## H$_{2}$* dissociation to 2 H* on Mo(110) + 2.3 PhEt/nm², 1.75 nm² cell, PhEt: ethylbenzene
r2SCAN+rVV10//rev-vdW-DF2 results
remark: the same calculation in rev-vdW-DF2 missed its lab check on clean surfaces' barriers; any barrier to entering the layer is left out
energy of the transition state relative to the gas-phase reactant: -0.42 eV

## reaction Ru(CH2CHCH2)2(cod)* → Ru(CH2CHCH2)(CH2CHCH)(cod)* + H* on Ru(0001) precovered with 7.5 CO per nm², 1.59 nm² cell, cod: 1,5-cyclooctadiene
r2SCAN+rVV10//rev-vdW-DF2 results
remark: the same calculation in rev-vdW-DF2 missed its lab check on clean surfaces' barriers; any barrier to entering the layer is left out
energy of the transition state relative to the gas-phase reactant: -1.44 eV